| Compound | Case | Functional | Remark | Infrared intensity per cell for polarization perpendicular to the surface [km/mol] |
|---|---|---|---|---|
| amorphous SiO2 with 4.1 OH per nm² | band of the Si-O stretch of OH bonded to Si (3 modes per cell) at the reacting site before the step O-H* + O-Hf(OH)3* → (O)2Hf(OH)2* + H2O (earlier: HfCl4 binds at O-H and loses Cl as HCl, then H2O replaces the grafted group's Cl with OH, releasing HCl (three times)), 1.5 nm² cell | rev-vdW-DF2 | not checked against measurements; one small patch, and a learned potential made the glass | 62 |